Computed values

Compound  Symmetry  Case  Method  Remark  Result
simple cubic antimony(210) surface  -  Sb-terminated, with Sb beneath  r²SCAN+rVV10  -  E_surf 0.52 J/m2
Ga3Ge2MnSc3  P-62m  neutral Mn-site vacancy, in the manganese-rich limit  r2SCAN meta-GGA  -  E_form 0.71 eV
Ir2MnTe6(100) surface  C2/m  Te-terminated, with Ir beneath  r2SCAN meta-GGA  -  electron work function 4.84 eV
uranium nitride bromide(001) surface  P4/nmm  Br-terminated, with U beneath  r²SCAN+rVV10  -  outward displacement of the outermost Br atoms relative to the slab centre 0.09 Å
Al2NbO9Sr3(0001) surface  P-3m1  Al-terminated, with SrO3 beneath and, on the other side, SrO3-terminated, with Nb beneath  r2SCAN meta-GGA  -  avg. surface energy γs 1.94 J/m2; mean direction-averaged surface stress (tensile positive) -1.1 N/m
Al2BiLaO6(130) surface  Imm2  terminated by a half-occupied layer of LaO, with O beneath, from the bulk band edges  HSE06 hybrid DFT  -  IP 6.38 eV
TaSe3  Pmmn  -  r²SCAN+rVV10  -  energy of exfoliation 19.4 meV Å⁻²; exfoliation energy per atom 67 meV per atom; E_exf (lower-energy stacking) 25.5 meV Å⁻²; monolayer DOS at EF 0.35 per eV per atom; monolayer work function 5.70 eV
La3Se6Y  P2_1/c  Se-site vacancy, at (0.26, 0.68, 0.08) on a 4e lattice site  DD-RSH-CAM  -  (2+/+) charge transition level above the VBM 1.99 eV; (2+/+) charge transition level below the CBM 0.89 eV; (+/0) charge transition level above the VBM 2.36 eV; (+/0) charge transition level below the CBM 0.52 eV; (0/-) charge transition level above the VBM 2.64 eV; (0/-) charge transition level below the CBM 0.23 eV
tetragonal double perovskite GaO6SbSr2  -  Ga antisite on the Sr site  r²SCAN with HSE06 band edges  further charges may be stable  unpaired electron count at charge +1 0.00; unpaired electron count at charge 0 1
monoclinic gallium oxide  -  Zr substitutional on Ga neighboring a Zr substitutional on Ga  PBE0  -  pairing energy (Zr(Ga)^+ + Zr(Ga)^+ → (Zr(Ga)-Zr(Ga))^2+, positive = bound) -0.26 eV
BiLa2O2(103) surface  I4/mmm  O-terminated, with La2Bi beneath  r2SCAN meta-GGA  -  electron work function 2.81 eV
KZn2(BO3)Cl2  R32  F on O's site  DD-RSH-CAM  -  (+/-) charge transition level above the VBM 6.49 eV; (+/-) charge transition level below the CBM 2.18 eV